Computed values

| Crystal | Case | Functional | Remark | Result |
|---|---|---|---|---|
| gas-phase reaction of the precursor Rh(C₂H₄)₂(acac) with the co-reactant HF, giving RhH(C₂H₄)₂(acac)F by oxidative addition | acac: acetylacetonate | PBE0-D3(BJ)//ωB97X-D3(BJ) | the same calculation in ωB97M-V missed its lab check on transition metals' reaction enthalpies | ΔH_rxn at 298 K 70.3 kJ/mol |
| exchange reaction NbH₃Cl₂(g) + SiH₄(g) → NbH₄Cl(g) + SiH₃Cl(g) | - | ωB97M-V//ωB97X-D3(BJ) | not checked against measurements | ΔH_rxn at 298 K 120.5 kJ/mol; reaction Gibbs free energy (T = 100 °C, p = 1 bar) 111.9 kJ/mol; reaction Gibbs free energy (T = 200 °C, p = 1 bar) 109.3 kJ/mol; reaction Gibbs free energy (T = 300 °C, p = 1 bar) 106.7 kJ/mol; reaction Gibbs free energy (T = 400 °C, p = 1 bar) 104.0 kJ/mol |
| gas-phase conversion of RuF₅ to Ru(OOH)F₄ via protonolysis by H₂O₂ with release of HF | - | ωB97M-V//ωB97X-D3(BJ) | this method missed its lab check on transition metals' reaction enthalpies | ΔH_rxn at 298 K -57.1 kJ/mol; reaction Gibbs free energy (T = 100 °C, p = 1 bar) -54.1 kJ/mol; reaction Gibbs free energy (T = 200 °C, p = 1 bar) -53.4 kJ/mol; reaction Gibbs free energy (T = 300 °C, p = 1 bar) -52.8 kJ/mol; reaction Gibbs free energy (T = 400 °C, p = 1 bar) -52.4 kJ/mol |
| gas-phase conversion of WO(NH₂)₃Cl to WO(NH₂)₄ via protonolysis by NH₃ with release of HCl | - | CCSD(T)//ωB97X-D3(BJ) | the same calculation in ωB97M-V missed its lab check on transition metals' reaction enthalpies | ΔH_rxn at 298 K 99.3 kJ/mol |